When cubic Ca4Co (space group Pm-3m) is calculated with HSE06, the cell volume per atom is 34.0 A^3/atom.